Task: estimate the rev-vdW-DF2 result for the reaction Co(iPr-dad)2* → Co(iPr-dad)* + iPr-dad* on Si-terminated CoSi2(111) precovered with 5.4 Cl per nm² (1.49 nm² cell, iPr-dad: 1,4-diisopropyl-1,4-diazabutadiene) (remark: DFT didn't follow the whole path).
Answer: length of the breaking Co-N bond in the transition state 1.93 Å, magnitude of the imaginary frequency at the transition state in the rigid-slab approximation 137 cm^-1, net Bader charge of the adsorbate at the transition state 0.60 e and ZPE correction to the forward barrier -0.06 eV

Task: estimate the rev-vdW-DF2 result for Co(CO)$_3$(NO)* → Co(CO)$_3$* + NO* on CH$_3$-precovered (5.1 nm⁻²) Co/Si-terminated CoSi(100) (periodic surface cell of 1.17 square nanometres) (remark: the barrier may be too high, as the path starts above the reactants' lowest state; the saddle has no imaginary mode on a rigid slab; the surface itself rearranges; the layer rearranges into a higher form than its reference, and a lower one may exist; further bonds break past the saddle).
Answer: length of the breaking Co-N bond in the transition state 2.03 Å, net Bader charge of the adsorbate at the transition state -1.92 e and ZPE correction to the forward barrier -0.03 eV

Task: estimate the rev-vdW-DF2 result for the reaction Co(CH3CH(CH3)NCHCHNC(CH3)CH3)(iPr-dad)* → Co(iPr-dad)* + CH3CH(CH3)NCHCHNC(CH3)CH3* on Al/Co-terminated CoAl(110) (iPr-dad: 1,4-diisopropyl-1,4-diazabutadiene) (remark: the barrier may be far too high, as the path may not begin at the reactant's lowest pose).
Answer: length of the breaking Co-N bond in the transition state 2.74 Å, magnitude of the imaginary frequency at the transition state in the rigid-slab approximation 19 cm^-1, net Bader charge of the adsorbate at the transition state -2.28 e and ZPE correction to the forward barrier -0.04 eV